Crystal, Space group, Case, Functional, Remark, "Strain-induced change in formation energy of the defect in charge state 0, most favourable orientation, (001) biaxial strain of +2% [meV]"
cubic AsB, "F-43m, cubic", "Be-C pair (Be_B–C_As), ground-state structure at each charge state q", HSE06, a charge isn't stable at this strain; not checked against measurements, 189